compound & symmetry & case & functional & result \\
\hline
zirconium tantalum germanide (Zr$_{5}$TaGe$_{4}$) & P4/m & +2% biaxial strain in the (001) plane & GGA-PBEsol & energy relative to the unstrained cell 10.59 meV/atom; mean in-plane stress, positive in tension 4.817 GPa \\
Cu3Sn & P63/mmc & +1.5% shear strain between [0001] and [11-20] & GGA-PBEsol & energy relative to the unstrained cell 0.688 meV/atom; shear stress 1.025 GPa \\
cesium lead tribromide & P4/mbm & -1% uniaxial strain along [001] & PET-MAD-S 1.6 (machine-learned potential) & energy relative to the unstrained cell 0.565 meV/atom; uniaxial stress, positive in tension -0.432 GPa \\
ordered In$_{0.8}$Al$_{0.2}$N & Cm & -1.5% biaxial strain in the (001) plane, other dimensions held & r²SCAN & energy relative to the unstrained cell 7.603 meV/atom; mean in-plane stress, positive in tension -5.477 GPa \\
In$_{6}$AuNiCoPd & Pm & +1.5% biaxial strain in the (001) plane & PET-OMat-S (machine-learned potential) & energy relative to the unstrained cell 3.792 meV/atom; mean in-plane stress, positive in tension 1.936 GPa \\
NaAuO2 & Cmcm & +3% uniaxial strain along [010] & PET-OMat-S (machine-learned potential) & energy relative to the unstrained cell 3.542 meV/atom; uniaxial stress, positive in tension 2.404 GPa \\
Ca$_{3}$SiO & Imma & -4.5% biaxial strain in the (010) plane & MACE-MPA-0 (machine-learned potential) & energy relative to the unstrained cell 36.44 meV/atom; mean in-plane stress, positive in tension -6.514 GPa \\
Al4IrNiLu2 & Amm2, #38 & biaxial ε_∥ = +1.5%, (010) plane & MACE-MPA-0 (machine-learned potential) & energy relative to the unstrained cell 3.143 meV/atom; mean in-plane stress, positive in tension 1.848 GPa \\